Calculated properties

| Compound | Case | Theory | Remark | Dissociation energy at 0 K [eV] |
|---|---|---|---|---|
| the gas-phase dissociation NiCl2(NHMe2)⁺ (in loosely held pieces) → NiCl(NHMe2) + Cl⁺ | - | ωB97M-V//ωB97X-D3(BJ) | not checked against measurements; a ground state's spin is unsure | 7.00 |
| the gas-phase dissociation WCp(NO)⁻ → WCp + NO⁻ | - | ωB97M-V//ωB97X-D3(BJ) | not checked against measurements; a ground state's spin is unsure; a structure keeps a stray imaginary mode | 4.92 |
| the gas-phase dissociation Ti(OtBu)⁺ (rearranged) → Ti + OtBu⁺ (rearranged) | - | ωB97M-V//ωB97X-D3(BJ) | not checked against measurements; a ground state's spin is unsure | 3.75 |
| the gas-phase dissociation BMe2(OEt)⁺ → BMe(OEt) + CH3⁺ | - | ωB97M-V//ωB97X-D3(BJ) | not checked against measurements | 4.72 |
| gas-phase dissociation SbHMe⁺ → SbMe + H⁺ | - | ωB97M-V//ωB97X-D3(BJ) | not checked against measurements | 8.09 |
| the gas-phase dissociation Ta(NEt)Cl3⁻ → Ta(NEt)Cl2⁻ + Cl | - | ωB97M-V//ωB97X-D3(BJ) | not checked against measurements | 4.64 |
| gas-phase dissociation SiHMeCl2⁻ → SiHCl2⁻ + CH3 | - | ωB97M-V//ωB97X-D3(BJ) | not checked against measurements; the ion is at best metastable | 1.59 |
| the gas-phase dissociation MoCl(CO)5⁻ → Mo(CO)5 + Cl⁻ | - | ωB97M-V//ωB97X-D3(BJ) | not checked against measurements | 2.43 |
| the gas-phase dissociation IrF(CO)3⁺ → IrF(CO)2 + CO⁺ | - | ωB97M-V//ωB97X-D3(BJ) | not checked against measurements | 6.70 |
| gas-phase dissociation GeMe3(NMe2)⁺ → GeMe2(NMe2) + CH3⁺ | - | ωB97M-V//ωB97X-D3(BJ) | not checked against measurements | 5.81 |
| removal of one neutral chlorine atom from gaseous AlClBr⁻ to leave AlBr⁻ | - | ωB97M-V//ωB97X-D3(BJ) | not checked against measurements | 5.24 |
| reaction CdO⁺(g) → Cd⁺(g) + O(g) | - | ωB97M-V//ωB97X-D3(BJ) | not checked against measurements | 1.22 |
| gas-phase dissociation CuCp(PF3)⁻ → Cu(PF3)⁻ + Cp | - | ωB97M-V//ωB97X-D3(BJ) | not checked against measurements | 2.80 |
| the gas-phase dissociation EtC≡CEt⁺ → CH3CH2CCCH2CH2 + H⁺ | parent molecule: 3-hexyne | ωB97M-V//ωB97X-D3(BJ) | not checked against measurements | 8.80 |
| the gas-phase dissociation nBuOH⁺ (rearranged) → nPr + CH2OH⁺ | parent molecule: 1-butanol | ωB97M-V//ωB97X-D3(BJ) | not checked against measurements | 1.68 |
| the gas-phase dissociation Htriaz⁻ → triaz + H⁻ | parent molecule: 1,3-diisopropyltriazene, triaz: the neutral radical of the 1,3-diisopropyltriazenido ligand | ωB97M-V//ωB97X-D3(BJ) | not checked against measurements; more diffuse functions might bind the anion more; the ion is at best metastable | 2.52 |
| gas-phase dissociation HfMe(NMe2)⁺ → Hf(NMe2)⁺ + CH3 | - | ωB97M-V//ωB97X-D3(BJ) | not checked against measurements | 2.73 |
| gas-phase dissociation SiH2(NHtBu)⁺ → SiH2⁺ + NHtBu | - | ωB97M-V//ωB97X-D3(BJ) | not checked against measurements | 6.06 |
| loss of neutral H$_{2}$O from NbF$_{5}$(OH$_{2}$)⁻ to form NbF$_{5}$⁻ in the gas phase | - | ωB97M-V//ωB97X-D3(BJ) | not checked against measurements | 0.52 |
| the gas-phase dissociation Mg(NEt2)(OH)⁻ → Mg(OH)⁻ + NEt2 | - | ωB97M-V//ωB97X-D3(BJ) | not checked against measurements | 1.98 |
| CH$_{3}$CHBr + H⁺ dissociation channel of isolated C$_{2}$H$_{5}$Br⁺ | parent molecule: bromoethane | ωB97M-V//ωB97X-D3(BJ) | not checked against measurements | 7.50 |
| gas-phase dissociation W(tBu)Cl5⁻ → WCl5⁻ + tBu | - | ωB97M-V//ωB97X-D3(BJ) | not checked against measurements; far from the other functionals | 0.83 |
| gas-phase reaction RuCl⁻ → Ru⁻ + Cl | - | ωB97M-V//ωB97X-D3(BJ) | not checked against measurements; unsure, as CCSD(T) disagrees; includes a large, rough spin-orbit shift; an atom's spin-orbit lowering may be too small | 4.23 |
| gas-phase elimination of an atomic hydrogen anion from InH$_{2}$⁻ to leave InH | - | ωB97M-V//ωB97X-D3(BJ) | not checked against measurements | 2.05 |